Mg4Pt2Ag (#166) by TM -> density of states within about 0.2 eV of the Fermi level 0.361 states/eV per atom
MgIn2SnO6 (R3), neutral Mg-on-Sn antisite, 40-atom cell, from the pure elements by DFT-r2SCAN -> defect formation energy 2.45 eV
ordered Zr0.5Ti0.5Pd (#123) by SevenNet-l3i5 (machine-learned potential) -> bulk modulus 148 GPa
Co2Pt6Ni (#69) by DFT-PBEsol -> bulk modulus 265 GPa
LiTaF6 (#148), Pb atom occupying a Li lattice site, 1 in 4 by AM05 -> calculated widest gap near the Fermi level 4.970 eV, calculated gap between filled and empty levels 0.000 eV
SrIrIn2Ga2 (#51) by DFT-r2SCAN -> density of states within about 0.4 eV of the Fermi level 0.270 states/eV per atom
ordered Hf0.5Zr0.5TaSe4 (#12), two-dimensional structure, 1 layer by BEEF-vdW -> work function 5.14 eV
CaMg4Sn3 (P4/mmm), neutral Mg vacancy, 32-atom cell by DFT-HSE06 -> density of states within about 0.4 eV of the Fermi level 0.186 states/eV per atom
V2Al3, (100) surface slab, about 9 Å thick ({310} on the underlying cubic axes) by DFT-r2SCAN -> work function 3.94 eV
ordered Bi3CuSi0.5Ge0.5Se7 (#143) by LAK -> calculated band gap 1.48 eV
Na2TaVSe4 (#187), (11-20) face, 5.2 Å film by r²SCAN+D3(BJ)-ATM (remark: doubtful: it includes the strain energy of another functional's geometry) -> surface energy 0.83 J/m²
Mg2CdTe3 (#9), (010) face, 20.5 Å film by r²SCAN+D3(BJ)-ATM -> electron affinity 3.43 eV
Hf2NbMoC4 (R3m) by AM05 (remark: doubtful: it includes the strain energy of another functional's geometry) -> energy of formation -0.67 eV per atom
InGeI3 (#63), neutral I monovacancy (site 2 of 2), 30-atom cell by TASK -> largest spin moment on one atom 0.101 μB
Ni2InSn2 (Pmmn) by DFT-PBEsol -> shear modulus (Hill average) 41.46 GPa, Young's modulus (Hill average) 109.8 GPa, Poisson's ratio (Hill average) 0.325, longitudinal speed of sound in a polycrystal 4.271 km/s, transverse speed of sound in a polycrystal 2.175 km/s, elastic Debye temperature 277.9 K
Pt7Ag5 (#10), (100) face, 11.9 Å film by HSE12s -> work function 5.15 eV